Simulation summary

crystal, case, theory, remark, "common logarithm of the net per-site reaction rate in s⁻¹ at 150 °C, competition from other reactions ignored", "common logarithm of the net per-site reaction rate in s⁻¹ at 250 °C, competition from other reactions ignored", "common logarithm of the net per-site reaction rate in s⁻¹ at 350 °C, competition from other reactions ignored"
amorphous HfO2 with 6.7 OH per nm², "reaction [C6H6N]* + HfCpCl3 → Cl* + [C6H6N]Hf(C5H5)Cl2 (HfCpCl3 = trichloro(cyclopentadienyl)hafnium) at a full inhibitor layer of aniline (bound by aniline + OH* → C6H6N* + H2O; 4.2 per nm²), 1.19 nm² cell, gas at 10 Pa", transition-state theory on optB88-vdW//r2SCAN+rVV10, not checked against measurements; one patch of a glass that a learned potential made; with estimated vibrations, -10.6, -9.1, -8.1